[r²SCAN ΔSCF] amorphous InGaZnO4 of low density (5.53 g/cm³), O atom (neighbours Ga at 1.86 Å (which has 5 O), Zn at 2.08 Å (5 O), In at 2.25 Å (5 O); 3.36 Å from the defect) at an O vacancy holding one H (charge -1; as H on metal; the missing O was bonded to 3 In and 1 Ga; nearest metals Zn at 1.4 Å, In at 1.8 Å, In at 2.3 Å, Ga at 3.0 Å and Ga at 3.5 Å) (remark: not checked against measurements; a learned potential made the glass; metals trap two of the electrons, and in HSE06 such forms are almost never as stable as charge +1; includes a lasting rearrangement of the glass; without the cell's charged background, about 0.2 eV higher per unit of positive charge): ΔE_B(O 1s) with respect to the pristine-film O average = -1.27 eV
[transition-state theory on rev-vdW-DF2//r²SCAN+rVV10] amorphous SiO2 with 4.1×10¹⁴ OH/cm², reaction O-H* + Ru(cymene)(chd) → O-Ru(cymene)(chd·H)* (Ru(cymene)(chd) = (1,3-cyclohexadiene)(p-cymene)ruthenium) at a full inhibitor layer of bis(dimethylamino)dimethylsilane (bound by SiMe2(NMe2)2 + H* → SiC4H12N* + C2H7N; 2.1 per nm²), 1.45 nm² slab cell, gas phase at 10 Pa (remark: not checked against measurements; an unconfirmed saddle; one patch of a glass that a learned potential made; the product can fall back, so it assumes a further step that takes 1 s; the slab has a lower form; with estimated vibrations): log10 of the net turnover frequency in s⁻¹ at 150 °C, neglecting competing reactions = -29.2, log10 of the net turnover frequency in s⁻¹ at 250 °C, neglecting competing reactions = -26.7, log10 of the net turnover frequency in s⁻¹ at 350 °C, neglecting competing reactions = -25.1